First-principles data

Cu5GeNa10O20Ti4 (C2/m, #12)
functional: r²SCAN+U
shear elastic modulus: 69 GPa
E-modulus: 173 GPa

BaCaClP (R3m, #160)
functional: r2SCAN
bulk modulus B: 33 GPa

Ca6NbO8 (Cmmm, #65)
functional: r2SCAN
formation enthalpy: -3.1 eV per atom

CoRuB2 (Pmn21)
functional: r2SCAN
formation enthalpy: -0.2 eV per atom

Cu2KSe2 (I4/mmm, #139)
functional: r²SCAN+rVV10
density: 5.15 g/cc
decomposition energy (negative if stable): -28 meV atom⁻¹
cohesive energy of the solid: 3.56 eV per atom
DOS at E_F: 0.50 per eV per atom

CuK3O2 (P4_12_12, #92)
functional: r²SCAN+U
density: 2.94 g/cc
decomposition energy (negative if stable): -58 meV atom⁻¹

Se2Te4W3 (C2/c, #15), temperature: 900, bands: hse06, carriers: electrons, doping: 19
functional: strained cells' levels (r²SCAN, without spin-orbit coupling)
electron DP constant: 1.8 eV

O6PoTi2 (Pbcn, #60)
functional: PBEsol-1/2
PBEsol-1/2 band gap indirectness (E_dir − E_g): 0.10 eV

La9Bi7O16Se8 (Amm2), (100) surface
functional: r2SCAN
E_surf: 0.9 J m⁻²

Y4GaS3 (R-3m)
functional: PBEsol
net spin moment: 0.0 μ_B/atom

N3ScTi2 (Immm, #71), double counting: fixed, bands: r2scan, kelvin: 600, wavelength: 633
functional: r²SCAN+DMFT at 600 K with no U on the anions and a fixed double counting, paramagnetic, from the conductivity under 0.5 eV
plasma energy from the DMFT conductivity integrated up to 0.5 eV: 5.78 eV

SrTaN2 (R-3m), (0001) surface
functional: r2SCAN
work function: 3.3 eV

AlTe (P6_3/mmc, #194), temperature: 300, grain: 50
functional: Boltzmann equation in PET-MAD, on a structure that the potential relaxed and DFT didn't
relative coherence contribution to the lattice thermal conductivity at 300 K (BTE, machine-learned potential): 0.09 %
four-phonon scattering fraction for heat-carrying phonons at 300 K (BTE, MLIP): 11.6 %
mean free path above which phonons carry half of the heat at 300 K (Boltzmann transport, machine-learned potential): 166.2 nm
κ_ph(300 K) along a from Boltzmann transport with a machine-learned force field: 29.38 W/(m·K)
BTE-calculated LTC along the b axis at 300 K using a machine-learning force field (MLFF): 29.38 W/(m·K)
κ_L,c(300 K) from MLIP + phonon BTE: 1.54 W/(m·K)

Ag2HfO3 (R3c, #161), temperature: 900, bands: hse06, carriers: electrons, doping: 19
functional: r²SCAN's bands fitted to HSE06's (with spin-orbit coupling)
E_g of the adopted band structure in HSE06 with spin-orbit interaction: 2.56 eV

Al2InS4 (Fd-3m, #227)
functional: r²SCAN, for the best-conducting or the mean polarisation
lowest plasmon energy (best-conducting or mean polarization): 1.55 eV

O4SiTi (Cmc2_1, #36)
functional: at 0 K, r²SCAN
largest clamped electro-optic coefficient: 26.29 pm/V
maximum clamped electro-optic figure of merit n³r: 219.9 pm/V
largest clamped electro-optic figure of merit n³r/ε with ε along the field: 7.41 pm/V